Calculated properties

Within PET-MAD-S 1.6+D3(BJ) (machine-learned potential), Cd2 Mg1 Te4 Zn1 (Cm) is found to have a bulk modulus of 41 GPa.
Within DFT (PBEsol), Ge2 Hf1 Si6 Ti2 Zr1 (C2) is found to have a bulk modulus of 141 GPa.
Ba2SrNa (Pmmm) was studied in PET-MAD-S 1.6 (machine-learned potential) (remark: doubtful: it relaxed to a cell whose proportions differ from the given one's by over 8%), where its bulk modulus equals 8 GPa.
Ag1 F4 Lu1 (P4/mmm) was studied in DFT (PBEsol), where its bulk modulus equals 92 GPa.
Mn1 Nb8 (I4/mmm) was studied in DFT (PBEsol), where its bulk modulus equals 191 GPa.
O1 Sc2 Zr1 (Cmmm) was studied in DFT (PBEsol), where its bulk modulus equals 103 GPa.
Within DFT (PBEsol), Br5 I1 In1 Na2 Sb1 (P1) is found to have a bulk modulus of 16 GPa.
Within HSE06 hybrid DFT, LaCuIn (P63/mmc) is found to have a bulk modulus of 57 GPa.
Within HSE06 hybrid DFT, ordered Mo0.25W0.75C (Cm) is found to have a bulk modulus of 209 GPa.
Within r2SCAN meta-GGA, La1 Pd1 Sb1 (F-43m) is found to have a bulk modulus of 83 GPa.
Co1 Pt5 (P-62m) was studied in EAM (force field), where its bulk modulus equals 262 GPa.
Within SevenNet-0 (machine-learned potential), Sc4SbS4 (I4/m) is found to have a bulk modulus of 66 GPa.